When an O atom (bonded to 1 In, 1 Ga and 2 Zn; 3.43 Å from the defect) at interstitial H (charge +1; as a hydroxyl; nearest metals Ga at 2.6 Å, In at 2.6 Å, Zn at 2.6 Å, Zn at 2.9 Å and Ga at 3.2 Å) in InGaZnO4 with an amorphous structure is calculated with r²SCAN (remark: not checked against measurements; a learned potential made the glass; includes a lasting rearrangement of the glass; without the cell's charged background, about 0.2 eV higher per unit of positive charge; with the core hole its sign may differ), the O 1s XPS binding energy shift (initial-state approximation) referenced to the mean of all O sites in the defect-free film is -0.28 eV and the O 1s binding energy shift in the initial-state approximation, relative to the same atom without the defect is -0.23 eV.